Calculated properties

formula; space group; case; experiment; method; remark; result
HgMn3Se3Te; P3m1; -; -; mTASK; not the ground state; magnetic moment 1.9 μB/atom
MgCdGe2P3As; No. 1; ε_[010] = +1.5%, uniaxial; -; B1WC; -; calculated energy gap 1.8 eV
rosiaite-type calcium metaantimonate; -; biaxial ε_∥ = -1.5%, (0001) plane; -; PET-OMat-S+D3(BJ) (machine-learned potential); -; "strain energy 6.003 meV/atom; average in-plane stress (σ_xx + σ_yy)/2 (tensile > 0) -4.793 GPa"
MgY2SiO6; No. 87; -; -; WC; -; calculated energy gap 3.6 eV
TiRh5; No. 65; ε_[001] = +1%, uniaxial; -; DFT (LDA); -; average volume per atom 13 Å^3/atom
AcCuOTe; No. 129; biaxial ε_∥ = -1%, (001) plane; -; DFT (r2SCAN); -; "average high-frequency dielectric constant 7.393; zero-frequency electronic refractive index (directional average) 2.719"
Hf2TaAl; No. 123; -; -; MACE-MPA-0 (machine-learned potential); -; ΔE_f -0.2 eV per atom
dicopper tin trisulfide (Cu2SnS3); No. 44; P = 12 GPa; -; hybrid DFT (HSE06); -; lowest optical phonon frequency at Γ (imaginary shown as negative) 46.06 1/cm
HgSnN2; No. 122; -; -; optB88-vdW; -; ΔE_f 0.5 eV per atom
beryllia (BeO); No. 87; biaxial ε_∥ = +4.5%, (001) plane; "unstrained BeO (bromellite, P63mc): refractive index 1.728 (single crystal, birefringent); unstrained BeO (wurtzite, P63mc): exciton binding energy 175 meV"; HSE06+BSE; -; "lowest direct exciton binding energy 0.745 eV; optical gap (lowest bright exciton) 6.935 eV; refractive index at 589 nm including excitonic effects 1.705"
half-Heusler HfCoBi; -; -; -; DFT (r2SCAN); -; "lowest optical phonon frequency at Γ (imaginary shown as negative) 149.8 1/cm; isotropic average of the lattice thermal conductivity tensor at room temperature 20.98 W/m-K; Tr(κ_L)/3 at room temperature with zero isotopic mass variance 21.09 W/m-K"
YLuRu4Ge2Si2; Amm2; -; -; DFT (PBEsol); -; "polycrystalline longitudinal sound velocity 5.391 km s⁻¹; aggregate shear-wave velocity V_S 2.839 km s⁻¹; Debye temperature derived from elastic moduli 370.6 K"